First-principles data

Within PBEsol, Ba₃O₇Ru₂ in I4/mmm (+2% axial strain along [001] at fixed cross-section) (remark: doubtful) is found to have a density of states within about 0.4 eV of the Fermi level of 0.581 states/eV per atom and a largest spin moment on one atom of 0.720 μB.
Within MS2, Ga₄Mn in Im3̄m (remark: doubtful) is found to have a density of states within about 0.4 eV of the Fermi level of 0.244 states/eV per atom.
Within rev-vdW-DF2, Pb6C5Ge in P3m1 is found to have a density of states within about 0.4 eV of the Fermi level of 0.229 states/eV per atom.
Within r²SCAN+rVV10, AsNb₂P in Pc is found to have a density of states within about 0.4 eV of the Fermi level of 0.235 states/eV per atom.
Within PBEsol, Ba₃IrMn₂O₉ in R3m (remark: doubtful) is found to have a density of states within about 0.4 eV of the Fermi level of 0.304 states/eV per atom and a spin polarisation near the Fermi level of -43.65 %.
Within r²SCAN+D3(BJ), Mo₃S₈Ti in P6̄m2 is found to have a density of states within about 0.4 eV of the Fermi level of 0.140 states/eV per atom.
Hf₂IrO₈V in Imm2 (at 10 gigapascals) was studied in AM05+U, where its density of states within about 0.4 eV of the Fermi level equals 0.175 states/eV per atom.
Al₉Co₂Eu in P6/mmm (+4.5% axial strain along [11̄00] at fixed cross-section) was studied in PBE, where its density of states within about 0.4 eV of the Fermi level equals 0.534 states/eV per atom, its spin polarisation near the Fermi level equals 53.55 %, its largest spin moment on one atom equals 6.610 μB, its energy relative to the unstrained cell equals 15.46 meV/atom and its uniaxial stress, positive in tension equals 6.198 GPa.